{"formula": "AlB2-type TaB2", "sg": "P6/mmm", "case": "-1% uniaxial strain along [0001]", "xc": "TPSS", "electronic DOS in a window of about ±0.2 eV centered on the Fermi energy [states/eV per atom]": 0.329, "mean magnitude of the group velocity on the Fermi surface [10⁵ m/s]": 8.832}
{"formula": "SnSi2O6", "sg": "C222", "case": "P2 chemical order, 33% hetero-pairs", "xc": "rigid-ion Morse (force field)", "cell volume per atom [Å^3/atom]": 16}
{"formula": "Co3Al2", "sg": "R-3m", "case": "+0.8% axial strain in the [0001] direction", "xc": "DFT-PBEsol", "net magnetic moment μ [μ_B/atom]": 0.5}
{"formula": "C6N6O3", "sg": "P21/c", "case": "external pressure of 4 GPa", "xc": "DFT (LDA)", "computed lowest direct bandgap [eV]": 3.498}
{"formula": "Cs4Hg4Tl4BiSb3", "sg": "R3m", "xc": "DFT-HSE06", "computed band gap Eg [eV]": 0.0}
{"formula": "BaLaNiSbO6", "sg": "Cm", "case": "external pressure of 8 GPa", "xc": "DFT-r2SCAN", "highest spin moment of any atom [μB]": 1.673}
{"formula": "Sr2NiO2Br2", "sg": "I4/mmm", "case": "ferromagnetic (110) sheets with alternating magnetization", "xc": "rev-vdW-DF2", "net magnetic moment μ [μ_B/atom]": 0.0}
{"formula": "Ti4SnS10", "sg": "C2/m", "case": "+3.6% biaxial strain in the (001) plane", "xc": "PET-MAD-S 1.6+D3(BJ) (machine-learned potential)", "strain energy per atom [meV/atom]": 13.85, "average in-plane stress (tensile positive) [GPa]": 2.798}
{"formula": "Ir8Cu", "sg": "I4/mmm", "xc": "PET-OMat-S (machine-learned potential)", "remark": "without LO-TO splitting", "highest optical phonon frequency at Γ [cm⁻¹]": 191}
{"formula": "HfV3SiC2", "sg": "Cmcm", "xc": "MACE-MPA-0 (machine-learned potential)", "GH [GPa]": 90.59, "Young's modulus (Voigt–Reuss–Hill average) [GPa]": 238.3, "VRH Poisson's ratio": 0.315, "vL (polycrystal) [km/s]": 6.650, "aggregate shear-wave velocity VS [km/s]": 3.455, "Debye temperature ΘD from the average sound velocity [K]": 503.0}
{"formula": "RuSi3O8", "sg": "Immm", "xc": "DFT-PBEsol", "net magnetic moment μ [μ_B/atom]": 0.1}
{"formula": "BaRuO3", "sg": "P63mc", "case": "biaxial ε∥ = +1.5%, (10-10) plane", "xc": "DFT-PBEsol", "electronic DOS in a window of about ±0.2 eV centered on the Fermi energy [states/eV per atom]": 0.651, "strain energy per atom [meV/atom]": 3.255, "average in-plane stress (tensile positive) [GPa]": 2.737}
{"formula": "C10H7P3", "sg": "P-1", "xc": "rVV10", "harmonic mean of the directional hole effective masses [mₑ]": 1.859, "GH [GPa]": 3.62, "Young's modulus (Voigt–Reuss–Hill average) [GPa]": 9.84, "VRH Poisson's ratio": 0.360}
{"formula": "Ca3La6BC2Ge3", "sg": "C2/m", "xc": "optB88-vdW", "computed band gap Eg [eV]": 0.0}
{"formula": "Y3TaO7", "sg": "Cmcm", "xc": "GLLB-SC", "computed band gap Eg [eV]": 5.9}
{"formula": "BaSnF6", "sg": "Fm-3m", "case": "-1.6% biaxial strain in the (111) plane", "xc": "DFT-HSE06", "unit-cell parameter a [Å]": 9.100, "mass density [g/cm^3]": 3.265, "⟨dNN⟩ [Å]": 2.049, "shortest center-to-vertex distance in the Sn coordination polyhedron [Å]": 1.974, "longest Sn bond length in the first coordination shell [Å]": 1.974, "lattice strain perpendicular to the (111) planes [%]": 2.518}
{"formula": "LaNiO2", "sg": "P4/mmm", "xc": "DFT-r2SCAN", "electronic DOS in a window of about ±0.2 eV centered on the Fermi energy [states/eV per atom]": 0.120, "spin polarisation in the vicinity of the Fermi level [%]": 63.19, "highest spin moment of any atom [μB]": 0.939}
{"formula": "Ba2ScAuO6", "sg": "Fm-3m", "xc": "DFT-r2SCAN", "remark": "doubtful", "me* [mₑ]": 0.53}
{"formula": "Al2Ti2O7", "sg": "C2/c", "case": "+1.5% axial strain in the [001] direction", "xc": "PET-OMAD-S (machine-learned potential)", "cell volume per atom [Å^3/atom]": 12}
{"formula": "AuRhS2", "sg": "P2/c", "case": "on the lattice of AuCoS2", "xc": "PET-OMat-S (machine-learned potential)", "GH [GPa]": 34.06, "Young's modulus (Voigt–Reuss–Hill average) [GPa]": 95.49, "VRH Poisson's ratio": 0.402, "vL (polycrystal) [km/s]": 4.815, "aggregate shear-wave velocity VS [km/s]": 1.949, "Debye temperature ΘD from the average sound velocity [K]": 256.3}
{"formula": "Pt2AgCu3", "sg": "P4/mmm", "xc": "DFT-r2SCAN", "electronic DOS in a window of about ±0.2 eV centered on the Fermi energy [states/eV per atom]": 0.448, "GH [GPa]": 56.27, "Young's modulus (Voigt–Reuss–Hill average) [GPa]": 152.6, "elastic stiffness constant C11 [GPa]": 266.6, "elastic stiffness constant C12 [GPa]": 120.9, "elastic stiffness constant C13 [GPa]": 160.5}
{"formula": "scheelite-type PbWO4", "sg": "I41/a", "case": "+0.5% uniaxial strain along [001]", "xc": "SevenNet-l3i5 (machine-learned potential)", "strain energy per atom [meV/atom]": 0.070, "uniaxial stress (+ tensile, − compressive) [GPa]": 0.281}
{"formula": "ordered LaInO2I1.5Br0.5", "sg": "I4mm", "xc": "r²SCAN+D3(BJ)", "me* [mₑ]": 0.40}
{"formula": "Pb2Ag2Bi2Se3S3", "sg": "Pm", "xc": "M05", "computed lowest direct bandgap [eV]": 2.367}